Computed values

Al₂GeSiO₇ [Cm], +0.5% isotropic strain within the (001) plane; r2SCAN meta-GGA (remark: doubtful); hole mass (harmonic mean over directions) 2.020 m_e
laffittite (AgHgAsS₃); DFT (PBE); hole mass (harmonic mean over directions) 0.973 m_e
ordered AgMg₀.₅Hg₀.₅AsS₃ [P1]; DFT (PBEsol); hole mass (harmonic mean over directions) 0.877 m_e
Be₃MgS₂Se₂ [R3m]; DFT (PBEsol); hole mass (harmonic mean over directions) 0.560 m_e
GaBP₂ [P-4m2]; r2SCAN meta-GGA; hole mass (harmonic mean over directions) 0.238 m_e
MnPS₃ [C2/m], under uniaxial strain of +1.5% in the [010] direction, other dimensions fixed; rev-vdW-DF2 (remark: doubtful); hole mass (harmonic mean over directions) 1.079 m_e
RbO₄Cl [F-43m]; mBJ (remark: doubtful); hole mass (harmonic mean over directions) 5.854 m_e
ordered GeZr₀.₅Hf₀.₅O₃ [Amm2]; SCAN; hole mass (harmonic mean over directions) 0.805 m_e
PbSiN₂ [P3m1], -1% isotropic strain within the (0001) plane; PBE+D3(BJ); hole mass (harmonic mean over directions) 0.415 m_e; energy relative to the unstrained cell 3.440 meV/atom; mean in-plane stress, positive in tension -3.619 GPa
Mg₂TiGeO₆ [R3], using the Mg₂SnGeO₆ cell parameters; DFT (PBE) (remark: doubtful); hole mass (harmonic mean over directions) 1.725 m_e
anatase TiO2 [I41/amd], -1% biaxial strain in the (100) plane; DFT (PBEsol); hole mass (harmonic mean over directions) 1.389 m_e; energy relative to the unstrained cell 2.244 meV/atom; mean in-plane stress, positive in tension -3.146 GPa; vs experiment: unstrained TiO2 (anatase, I41/amd): hole mass 0.8 m_e (298 K)
CdV₂O₆ [C2/m]; BLYP (remark: doubtful); hole mass (harmonic mean over directions) 2.584 m_e
In₅AlP₆ [Cm], [001] axis strained uniaxially by -1.5%; RPBE; hole mass (harmonic mean over directions) 0.203 m_e
Cd₂ZnF₆ [Immm], 6 GPa; DFT-LDA (remark: doubtful); hole mass (harmonic mean over directions) 3.450 m_e
ordered Sn₀.₂₅Si₀.₂₅Ge₀.₅O₂ [P-1], +1% (001) biaxial strain, out-of-plane dimension fixed; MS2; hole mass (harmonic mean over directions) 1.400 m_e; energy relative to the unstrained cell 3.207 meV/atom; mean in-plane stress, positive in tension 5.176 GPa
YScAlN₃ [Imm2], 8 GPa; BLYP; hole mass (harmonic mean over directions) 0.403 m_e
ordered Sn₀.₂₅Ge₀.₂₅Si₀.₅O₂ [C2]; DFT-LDA (remark: doubtful: it relaxed to a cell whose proportions differ from the given one's by over 8%); hole mass (harmonic mean over directions) 2.619 m_e; shear modulus (Hill average) 18.40 GPa; Young's modulus (Hill average) 44.75 GPa
Cs₂SiSe₃ [C2/m], applied [001]–[010] shear of +3.6%; PBE+D3(BJ); hole mass (harmonic mean over directions) 1.473 m_e
Cs₃MgBr₅ [I4/mcm]; TPSS (remark: doubtful); hole mass (harmonic mean over directions) 2.417 m_e
andalusite (Al₂SiO₅), [001] axis strained uniaxially by +4.5%; r2SCAN+rVV10 (remark: doubtful); hole mass (harmonic mean over directions) 3.106 m_e
ordered In₀.₄Ga₀.₆P [R3m]; DFT (PBE); hole mass (harmonic mean over directions) 0.164 m_e
ordered Sc₀.₃₇₅Ga₀.₂₅Al₀.₃₇₅N [P3m1]; DFT (PBE); hole mass (harmonic mean over directions) 0.645 m_e
La₅ScO₉ [P3m1]; DFT (PBEsol) (remark: doubtful); hole mass (harmonic mean over directions) 5.107 m_e
PbSn₃O₄ [Cm], 2 GPa; r2SCAN+rVV10; hole mass (harmonic mean over directions) 0.910 m_e